orthorhombic AgCuCo2Nb2 [#51] | AM05 | average DOS within approximately ±0.4 eV of the Fermi level: 1.319 states/eV per atom | spin polarization around the Fermi energy: -2.75 % | largest local spin magnetic moment μ_spin: 0.417 μB
trigonal ZrHf3S4Se4 [#156], under biaxial strain of +2.4% in the (0001) plane | LDA | calculated minimum direct band gap: 0.645 eV
monoclinic YSc7N8 [#12] | PBE | atomic volume: 11.9 Å^3/atom
SnScSbS4, two-dimensional crystal | LDA (remark: doubtful) | conduction band minimum below the vacuum level: 4.27 eV
tetragonal MnLa2SiO6 [#123] | optB88-vdW (remark: doubtful: it includes the strain energy of another functional's geometry) | formation energy: -3.16 eV atom⁻¹
monoclinic BaSnF6 (barium hexafluorostannate) [#10] | PBE | effective mass of electrons: 0.67 mₑ
monoclinic NiPt3Fe2 [#10], +4.5% shear deformation between [001] and [010] | EAM (force field) | strain energy: 4.489 meV atom⁻¹ | shearing stress: 2.508 GPa
tetragonal Co11Ti5 [#99], under biaxial strain of -0.8% in the (100) plane | MEAM (force field) | atomic volume: 11.9 Å^3/atom
tetragonal BaNa4N2 [#141] | PET-MAD-S 1.6 (machine-learned potential) | formation energy: 0.00 eV atom⁻¹
NaMg4Sc [F-43m] | PBEsol (remark: without LO-TO splitting) | highest phonon wavenumber at q = 0 (without LO–TO splitting): 354 cm-1
hexagonal NiIr2Fe [#187] | PBE | average DOS within approximately ±0.2 eV of the Fermi level: 1.075 states/eV per atom | avg. Fermi velocity vF: 3.209 10⁵ m/s | spin polarization around the Fermi energy: 35.97 % | largest local spin magnetic moment μ_spin: 1.975 μB
tetragonal WTiO5 [#107] | r2SCAN | formation energy: -2.57 eV atom⁻¹